In4Ga2P3Sb3 (space group Pmm2) was studied in DFT-HSE06, where its calculated band gap equals 0.4 eV.
SnGe (space group Pmna) was studied in HSEsol, where its calculated band gap equals 0.0 eV.